formula, system, functional, remark, result
zincite (OZn), "interstitial hydrogen next to an oxygen vacancy defect (H_i–Vac_O), net magnetization 0 μB (q = +3), 1 μB (q = +2), metastable geometry for q = +2", HSE06 hybrid DFT, one charge is never the lowest (negative U); the pair isn't bound at some charges; such values missed their lab check, "relaxation energy (charge +3, from the geometry of charge +2) 1.19 eV; Huang Rhys factor (charge +3, from the geometry of charge +2) 70; effective phonon energy (charge +3, along the +3/+2 configuration coordinate) 15 meV; effective phonon energy (charge +2, along the +3/+2 configuration coordinate) 15 meV; emission width at 0 K (hole capture at charge +2) 0.41 eV"
C6H10N3O2⁺ in water, "singlet, protonated at amine N and ring N ×2; ligand, in any protonation state: L-histidinate", ωB97M-V/SMD//B3LYP-D4 with no outer waters, -, intrinsic atomic orbital charge on the most negative donor atom -0.74 e; intrinsic atomic orbital charge on the most positive H 0.392 e
Mo(NMe2)4 adsorbed on bare W(110), "coverage 0.88 per nm², intact", rev-vdW-DF2, "partly dissociated, with a bond stretched by over 18%; at best metastable, as a reacted form is lower in r2SCAN+rVV10", shortest bond from adsorbate Mo to surface W 2.62 Å
layered h-AlN (constrained flat) with 50% Sc on the cation sublattice and the dopants restricted to every other c-plane, unstrained Al24Sc24N48 supercell, r2SCAN+rVV10, -, effective coordination number of Sc 4.8; mean bond length of Sc 2.074 Å; effective coordination number of Al 4.8; mean bond length of Al 2.074 Å; effective coordination number of N 4.8; mean bond length of N 2.074 Å
cyclo[CCH(O)CHCHCHCH]_ad + O_ad → cyclo[CCH(O)CCHCHCH]_ad + OH_ad on the (111) surface of Mo, -, harmonic transition-state theory on r2SCAN+rVV10//rev-vdW-DF2, the same calculation in rev-vdW-DF2 missed its lab check on barriers, "log10 of the forward rate constant in s⁻¹ (200 °C, per site at unit coverages) -3.1; log10 of the forward rate constant in s⁻¹ (300 °C, per site at unit coverages) -0.2; log10 of the forward rate constant in s⁻¹ (400 °C, per site at unit coverages) 1.9; log10 of the backward rate constant in s⁻¹ (300 °C, per site at unit coverages) 3.4"
Si dangling bond (three Si back bonds) near the interface of HfO2/SiO2/Si(001), "0.6 Å into the Si from interface 4, the lower (001) face of Si against SiO2, total charge 0, reaction: Si-H → bare Si + H on a nearby anion", HISS, one path at one site in one model; the products have a lower arrangement; the same calculation in HSE06 missed its lab check, reverse barrier 0.16 eV; reaction energy (final less initial state) 2.27 eV
SiH2F2 adsorbed on the Ir (211) facet, -, rev-vdW-DF2, "this method missed its lab check; some starts fell apart, so it may be short-lived", "adsorption energy (negative if bound) -0.31 eV; formation energy (against HF(g), SiH4(g) and H2(g)) -2.79 eV"
"step-and-terrace 4H-SiC(000-1) surface, H-covered, with a step height of one bilayer", "reaction SiHCl(g) + H* → SiH2Cl* (insertion in a surface bond) at a surface Si atom at a step's edge, periodic surface cell, 2.62 nm²", transition-state theory on RPBE//r2SCAN+rVV10, not checked against measurements, "log10 of the rate of crossing the barrier in s⁻¹ (from the gas at 1 Torr, per free site, 1100 °C) 0.6; log10 of the rate of crossing the barrier in s⁻¹ (from the gas at 1 Torr, per free site, 1350 °C) 0.9; log10 of the rate of crossing the barrier in s⁻¹ (from the gas at 1 Torr, per free site, 1600 °C) 1.1"
O vacancy near the amorphous Al2O3/amorphous InGaZnO4 interface, "1.4 Å into the amorphous Al2O3 from interface 2, total charge +2, reaction: H in the O vacancy + H on a nearby anion → the vacancy + H2", HISS + transition-state theory with a kT/h prefactor, one path at one site in one model; the end differs between HSE06 and r2SCAN; not checked against measurements, log10 of the zero-point-corrected reverse rate per second (at 125 °C) 6.2; log10 of the zero-point-corrected reverse rate per second (at 400 °C) 9.2
"HBr adsorbed on clean Si(100)-p(2×2) with tilted dimers, 5.1 molecules nm⁻²", 1.18 nm^2 surface supercell, r2SCAN+rVV10, "a rebuilt layer, which a real surface needn't reach", mean Bader charge (added Br bonded to 1 Si) -0.68 e; mean Br-Si bond length (added Br bonded to 1 Si) 2.231 Å
SiCl4 precursor or reactant on an unpassivated β-Si3N4(10-10) surface, "molecular adsorption, coverage 0.76 nm⁻²", HSE06-D3//r2SCAN+rVV10, "not checked against measurements; at best metastable, as a reacted form is lower in r2SCAN+rVV10", adsorption energy (negative if bound) -1.00 eV
Ge(001)-2x1:Cl, "reaction SiH4(g) + Cl* → SiH3* + HCl(g) (exchange with a surface group; the two bonds swap partners) at a surface Ge atom, periodic surface cell, 2.56 nm²", r2SCAN+rVV10, not checked against measurements, "adsorption energy before reaction (negative if bound) -0.12 eV; reaction energy (from the separated reactants to the separated products) 0.16 eV; reaction energy (from the separated reactants to the adsorbed products, before desorption) 0.02 eV; desorption energy of the gaseous product 0.15 eV"
gas-phase reaction NbO(OMe)3 → NbO(OMe)2 + OMe, -, ωB97M(2)//PBE0-D3(BJ), not checked against measurements, bond dissociation enthalpy at 298 K 448.9 kJ/mol
polar o-phase of HfO2 (Pca2₁), "monodomain (111) film at a biaxial strain of -3%, Voigt axes set with 1 on the long axis and 3 on the polarization vector counted from the fluorite structure", DFT (PBEsol), not checked against measurements, piezoelectric constant e33 -1.98 C/m²; piezoelectric constant e31 -1.09 C/m²; piezoelectric constant e32 -1.60 C/m²; piezoelectric constant e15 -0.10 C/m²; piezoelectric constant e24 0.78 C/m²
the reaction Ni(tmeda)Cl2* + SiCl3* → Ni(tmeda)Cl* + SiCl4* on Si-terminated NiSi2(111), tmeda: tetramethylethylenediamine, optB88-vdW//rev-vdW-DF2, "the same calculation in rev-vdW-DF2 missed its lab check; close to its periodic image, so may depend on the cell's size; the path may rise further; only an estimate, as no saddle converged", activation barrier from the separately adsorbed reactants 0.53 eV
N-decorated O vacancy near the interface of amorphous SiO2 on amorphous InGaZnO4 (interface model 2), "d_int = 1.2 Å (in a-InGaZnO4, from interface #1)", HISS, one site in one model; a metastable level in HSE06; the same calculation in HSE06 missed its lab check, transition level above valence band of amorphous InGaZnO4 (+2/+1) 1.46 eV